Computed values

At the r²SCAN level, Sr$_{2}$AgAu$_{6}$Al [C2/m, no. 12] shows a states at the Fermi level per eV per atom of its element (Sr 4d) of 0.40, a states at the Fermi level per eV per atom of its element (Ag 4d) of 0.046, a states at the Fermi level per eV per atom of its element (Au 5d) of 0.069 and a states at the Fermi level per eV per atom of its element (Al 3p) of 0.42.

According to r²SCAN, Ti$_{2}$TaZn [P4/mmm, no. 123] has a states at the Fermi level per eV per atom of its element (Ti 3d) of 1.16, a states at the Fermi level per eV per atom of its element (Ta 5d) of 1.04 and a states at the Fermi level per eV per atom of its element (Zn 3d) of 0.015.